Calculated properties

amorphous phase of InGaZnO4 (3 K/ps quench), O atom (neighbours Ga at 1.99 Å (which has 5 O), Zn at 2.00 Å (4 O), In at 2.27 Å (6 O), In at 2.44 Å (6 O); H at 2.19 Å; 2.2 Å from the defect) at interstitial H (charge 0; as H on metal; nearest metals Zn at 1.7 Å, Ga at 2.2 Å, Ga at 2.7 Å, In at 2.9 Å and Zn at 3.2 Å) by HSE06 on r2SCAN geometries (remark: a learned potential made the glass; this form is never the stable one in HSE06) → ¹⁷O isotropic hyperfine coupling constant -61.0 MHz, smallest-magnitude principal value of the ¹⁷O hyperfine tensor -24.0 MHz, principal value of A(¹⁷O) with the second-largest magnitude -24.0 MHz, principal ¹⁷O HFCC (largest in magnitude) -136 MHz
amorphous In-Ga-Zn oxide (In:Ga:Zn = 3:2:1), O atom (neighbours Ga at 1.82 Å (which has 3 O), In at 2.14 Å (6 O), In at 2.17 Å (6 O); 2.98 Å from the defect) at an O vacancy (charge +1; the missing O was bonded to 1 In and 2 Ga; nearest metals Ga at 1.8 Å, Ga at 2.1 Å, In at 2.6 Å, Ga at 3.3 Å and Zn at 3.6 Å) by DFT (r2SCAN) (remark: not checked against measurements; a learned potential made the glass; it may ionize in a larger cell; this form is never the stable one in HSE06) → ¹⁷O isotropic hyperfine coupling constant -40.8 MHz, smallest-magnitude principal value of the ¹⁷O hyperfine tensor -33.2 MHz, principal value of A(¹⁷O) with the second-largest magnitude -33.5 MHz, principal ¹⁷O HFCC (largest in magnitude) -55.9 MHz
amorphous In-Zn oxide (In:Zn = 1:3), O atom (neighbours Zn at 1.97 Å (which has 4 O), Zn at 2.03 Å (4 O), Zn at 2.15 Å (4 O), In at 2.19 Å (4 O); 3.52 Å from the defect) at an O vacancy (charge +1; the missing O was bonded to 2 In and 1 Zn; nearest metals Zn at 1.8 Å, In at 2.2 Å, In at 2.3 Å, Zn at 3.2 Å and Zn at 3.3 Å) by HSE06 on r2SCAN geometries (remark: not checked against measurements; a learned potential made the glass; it may ionize in a larger cell; this form is never the stable one in HSE06) → ¹⁷O isotropic hyperfine coupling constant -43.7 MHz, smallest-magnitude principal value of the ¹⁷O hyperfine tensor -32.4 MHz, principal value of A(¹⁷O) with the second-largest magnitude -32.5 MHz, principal ¹⁷O HFCC (largest in magnitude) -66.3 MHz
amorphous Ga-Zn oxide (Ga:Zn = 1:1), O atom (neighbours Ga at 1.84 Å (which has 3 O), Ga at 1.86 Å (4 O), Zn at 2.14 Å (4 O); 1.97 Å from the defect) at an O vacancy (charge +1; the missing O was bonded to 2 Ga and 1 Zn; nearest metals Ga at 1.5 Å, Ga at 2.0 Å, Zn at 2.1 Å, Ga at 3.3 Å and Ga at 3.4 Å) by HSE06 on r2SCAN geometries (remark: not checked against measurements; a learned potential made the glass; this form is never the stable one in HSE06) → ¹⁷O isotropic hyperfine coupling constant -29.6 MHz, smallest-magnitude principal value of the ¹⁷O hyperfine tensor -17.9 MHz, principal value of A(¹⁷O) with the second-largest magnitude -18.7 MHz, principal ¹⁷O HFCC (largest in magnitude) -52.1 MHz
amorphous In-Ga-Zn oxide (In:Ga:Zn = 1:2:1), O atom (neighbours Ga at 1.83 Å (which has 3 O), In at 2.16 Å (5 O), In at 2.21 Å (6 O); 2.78 Å from the defect) at an O vacancy (charge +1; the missing O was bonded to 1 In, 1 Ga and 1 Zn; nearest metals Ga at 1.9 Å, In at 2.1 Å, Zn at 2.1 Å, Zn at 3.4 Å and Ga at 3.5 Å) by LAK on r2SCAN geometries (remark: not checked against measurements; a learned potential made the glass; this form is never the stable one in HSE06) → ¹⁷O isotropic hyperfine coupling constant -69.0 MHz, smallest-magnitude principal value of the ¹⁷O hyperfine tensor -52.0 MHz, principal value of A(¹⁷O) with the second-largest magnitude -52.0 MHz, principal ¹⁷O HFCC (largest in magnitude) -104 MHz
amorphous Ga2O3, O atom (neighbours Ga at 1.80 Å (which has 4 O), Ga at 1.85 Å (4 O); 2.67 Å from the defect) at an O vacancy (charge +1; the missing O was bonded to 3 Ga; nearest metals Ga at 1.5 Å, Ga at 1.8 Å, Ga at 2.3 Å, Ga at 3.2 Å and Ga at 3.3 Å) by DFT (r2SCAN) (remark: not checked against measurements; a learned potential made the glass; this form is never the stable one in HSE06) → ¹⁷O isotropic hyperfine coupling constant -38.6 MHz, smallest-magnitude principal value of the ¹⁷O hyperfine tensor -16.2 MHz, principal value of A(¹⁷O) with the second-largest magnitude -16.6 MHz, principal ¹⁷O HFCC (largest in magnitude) -82.9 MHz
a-InGaZnO (In:Ga:Zn = 1:3:2), O atom (neighbours Ga at 1.77 Å (which has 3 O), Ga at 1.86 Å (4 O); 2.76 Å from the defect) at an O vacancy (charge +1; the missing O was bonded to 2 Ga and 1 Zn; nearest metals Ga at 1.9 Å, Zn at 2.0 Å, Ga at 2.2 Å, Ga at 3.7 Å and Zn at 3.9 Å) by HSE06 on r2SCAN geometries (remark: not checked against measurements; a learned potential made the glass; this form is never the stable one in HSE06) → ¹⁷O isotropic hyperfine coupling constant -30.7 MHz, smallest-magnitude principal value of the ¹⁷O hyperfine tensor -21.1 MHz, principal value of A(¹⁷O) with the second-largest magnitude -21.9 MHz, principal ¹⁷O HFCC (largest in magnitude) -48.9 MHz
amorphous In-Ga-Zn oxide (In:Ga:Zn = 2:3:1), O atom (neighbours Ga at 1.86 Å (which has 4 O), Ga at 1.91 Å (3 O), In at 2.09 Å (6 O); 3.94 Å from the defect) at an O vacancy holding one H (charge 0; as H on metal; the missing O was bonded to 1 In, 1 Ga and 1 Zn; nearest metals In at 1.9 Å, Zn at 2.1 Å, Ga at 2.3 Å, In at 3.3 Å and In at 3.4 Å) by HSE06 on r2SCAN geometries (remark: not checked against measurements; a learned potential made the glass; it may ionize in a larger cell; this form is never the stable one in HSE06) → ¹⁷O isotropic hyperfine coupling constant -59.0 MHz, smallest-magnitude principal value of the ¹⁷O hyperfine tensor -49.9 MHz, principal value of A(¹⁷O) with the second-largest magnitude -50.3 MHz, principal ¹⁷O HFCC (largest in magnitude) -76.7 MHz